DFT results

formula  space group  system  functional  remark  surface formation energy [J m⁻²]
Sc2Co3Si  P63/mmc  (10-10) surface, 12.9 Å film  DFT (r2SCAN)  doubtful: it includes the strain energy of another functional's geometry  2.25
IrCo$_{2}$Cu$_{2}$Al$_{5}$(010)  C2/m, monoclinic  8.0 Å film  SevenNet-0 (machine-learned potential)  -  1.45